At the LAK on r²SCAN geometries level, an In atom (bonded to 6 O; 3.62 Å from the defect) at interstitial H (charge +1; as a hydroxyl; nearest metals Zn at 2.6 Å, Zn at 2.6 Å, In at 2.8 Å, In at 2.9 Å and Ga at 3.2 Å) in amorphous InGaZnO4 of low density (5.24 g/cm³) (remark: such values missed their lab check, which had only other elements; a learned potential made the glass) shows an indium-115 quadrupolar coupling C_Q of 125 MHz.